Computed values

formula & symmetry & system & method & result \\
\hline
orthorhombic PdSiW (001) & Pnma & 3.7 Å film & GGA-PBE & average nearest-neighbour interatomic distance 2.431 Å; z_max − z_min of the slab's atomic positions 2.229 Å; shortest interatomic contact 2.403 Å \\
monoclinic CHf2N & C2 & sulfur incorporated on the carbon sublattice (site 3 of 3), 1 in 9 & GGA-PBE & unit-cell edge length a 5.663 Å; cell parameter along the b axis 9.823 Å; lattice parameter c 5.661 Å; average distance from the impurity site to the 6 nearest atoms 2.472 Å; relative variation of the volume per atom 2.156 % \\